Computed values

formula  space group  case  theory  D(E) averaged from about 0.2 eV below to about 0.2 eV above E<sub>F</sub> [states/eV per atom]
Zr<sub>2</sub>CoSi<sub>2</sub> (zirconium cobalt silicide)  C2/m  uniaxial strain ∥ [010]: +1.6%, transverse dimensions constant  MS-PBEl  0.693